* SrTl2O2 (No. 166): rev-vdW-DF2 calculated density 8.34 g cm⁻³, ΔE vs. competing phases -41 meV per atom
* MgCaSe2 (No. 166): r2SCAN+rVV10 net magnetic moment μ 0.00 μ_B/atom